First-principles data

| Formula | Space group | Case | Functional | Remark | Result |
|---|---|---|---|---|---|
| bixbyite In2O3 | Ia-3 | interstitial Pd | r2SCAN with HSE06 band edges | a lower state may be missing; an unsure finite-size correction | zero-phonon energy for electron capture at a centre of charge +3 1.61 eV; Franck-Condon shift d_FC for capture of an electron by a center of charge +3 1.08 eV; mean phonon energy ħω for electron capture at q = +3 56 meV; lower bound on the electron–phonon coupling strength (Huang–Rhys S) for electron capture at defect charge +3 19.2; classical barrier for nonradiative electron capture in the +3 charge state 0.06 eV |
| 4H-SiC | P63mc | K on C's site, on the 2b site with 4 Si neighbours at a mean 1.88 Å | r2SCAN with HSE06 band edges | a lower state may be missing | zero-phonon energy for electron capture at a centre of charge +2 1.69 eV; Franck-Condon shift d_FC for capture of an electron by a center of charge +2 0.17 eV; mean phonon energy ħω for electron capture at q = +2 89 meV; lower bound on the electron–phonon coupling strength (Huang–Rhys S) for electron capture at defect charge +2 1.9; classical barrier for nonradiative electron capture in the +2 charge state 3.52 eV; PL band width W(300 K) for electron capture by the +2 state 0.30 eV |